Simulation summary

orthorhombic Ga8Pt3Ba3 in Immm, orthorhombic | r²SCAN | density of states at the Fermi level: 0.26 per eV per atom
C40H24CuN6O6 in P-1 | r2SCAN+rVV10 | formation energy from the elements: 0.09 eV/atom